| Crystal | Symmetry | System | Method | Remark | Result |
|---|---|---|---|---|---|
| cubic diamond (C) | - | pair made of a substitutional Be atom and a substitutional B atom, charge 0, spin 1/2, about Cs symmetry, nucleus: C with 3 C at 1.49 to 1.54 Å and 1 Be at 1.60 Å, 2.76 Å from the atom with the most spin, mean of 2 alike | DFT-HSE06 | probably depends on the cell's size | isotropic ¹³C hyperfine coupling a 9.39 MHz; axial ¹³C hyperfine coupling b (A∥ = a + 2b) 7.61 MHz; net spin on the atom (in its Voronoi cell) 0.055 electrons; net s spin on the atom (in its PAW sphere) 0.003 electrons; net p spin on the atom (in its PAW sphere) 0.038 electrons |
| 4H-SiC | P63mc | Cd on Si's site, 4H polytype, charge -1, spin 1/2, on the hexagonal site of Si, about C1 symmetry, nucleus: C with 3 Si at 1.84 to 1.85 Å and 1 Cd at 2.22 Å, with the most spin | DD-PBE0 on HSE06 geometries | - | isotropic ¹³C hyperfine coupling a 34.9 MHz; axial ¹³C hyperfine coupling b (A∥ = a + 2b) 39.5 MHz; net spin on the atom (in its Voronoi cell) 0.408 electrons |